Simulation summary

crystal; symmetry; theory; remark; Cs2LaRuO6–Na2LaRuO6 mixing energy (Fm-3m endmembers as reference) [meV/atom]
Ru2La2Na3CsO12; P-4m2; DFT (PBEsol); doubtful: the cell and its end members may not have kept one structure; -0.143